Computed values

Cu2 Lu1 (space group No. 227), in the unit cell of LuIr2
functional: rMS-RPBEl
near-Fermi-level density of states (DOS, window half-width ≈ 0.2 eV): 0.695 states/eV per atom

Li3BiS4 (space group I-42m)
functional: r²SCAN
crystal density: 3.311 g/cc
unit-cell edge length a: 5.694 Å
length of lattice vector c: 11.08 Å